First-principles data

Within DFT-PBEsol, F incorporated on the O sublattice (next to 3 Ru) in tungsten ruthenium oxide WRu3O8 (space group No. 148) (with 12.5% fluorine) is found to have a density of states within about 0.4 eV of the Fermi energy of 0.563 states/eV per atom. Within WC, intermetallic CuZn (space group No. 123) is found to have a density of states within about 0.4 eV of the Fermi energy of 0.253 states/eV per atom. A neutral O interstitial in Nb2O3PdS3 (space group No. 8) (27-atom supercell) was studied in r2SCAN+D3(BJ), where its density of states within about 0.4 eV of the Fermi energy equals 0.106 states/eV per atom. A neutral vacancy on the Zr sublattice in zirconium titanium nitride ZrTiN2 (space group No. 166) (32-atom supercell) was studied in DFT-PBE, where its density of states within about 0.4 eV of the Fermi energy equals 0.321 states/eV per atom. the lead titanium vanadium oxide Pb2TiVO6 (space group No. 123) was studied in LAK, where its density of states within about 0.4 eV of the Fermi energy equals 0.267 states/eV per atom. A neutral vacancy on the Ge sublattice in C38-type manganese aluminum germanide (24-atom supercell) was studied in revTPSS, where its density of states within about 0.4 eV of the Fermi energy equals 0.401 states/eV per atom, its spin polarisation near the Fermi level equals -15.47 %, its net spin magnetisation per cell equals 16.19 μB and its maximum local spin moment equals 2.059 μB. Ge4Si3Sn (space group No. 156) was studied in DFT-PBEsol, where its density of states within about 0.4 eV of the Fermi energy equals 0.089 states/eV per atom. W incorporated on the Mo sublattice in AlBMo MAB phase (with 5.56% tungsten) was studied in DFT-PBEsol, where its density of states within about 0.4 eV of the Fermi energy equals 0.223 states/eV per atom. Within DFT (r2SCAN), the thorium aluminum hydride Th2AlH4 (space group No. 140) is found to have a density of states within about 0.4 eV of the Fermi energy of 0.244 states/eV per atom. Y substituting for Na in NaTh3 (space group Pm-3m) (1 in 8) was studied in DFT (r2SCAN), where its density of states within about 0.4 eV of the Fermi energy equals 1.398 states/eV per atom. D019 YAl3 (space group P63/mmc) was studied in DFT (LDA), where its density of states within about 0.4 eV of the Fermi energy equals 0.324 states/eV per atom. Within vdW-DF-cx, Ir2RhAl3 (space group P-3m1) (remark: doubtful) is found to have a density of states within about 0.4 eV of the Fermi energy of 0.299 states/eV per atom. A substitutional P atom in α-tin (sublattice concentration 1/32) was studied in LAK, where its density of states within about 0.4 eV of the Fermi energy equals 0.115 states/eV per atom. Within DFT-PBE, a neutral Ge interstitial in Ge2SiSn (space group No. 160) (28-atom supercell) is found to have a density of states within about 0.4 eV of the Fermi energy of 0.161 states/eV per atom. SnSi3C2Ge2 (space group P3m1) was studied in GFN1-xTB (tight binding), where its density of states within about 0.4 eV of the Fermi energy equals 0.115 states/eV per atom. Within DFT (r2SCAN), a neutral lattice vacancy (site 2 of 2) in dhcp aluminum (space group No. 194) (36-atom supercell) is found to have a density of states within about 0.4 eV of the Fermi energy of 0.380 states/eV per atom.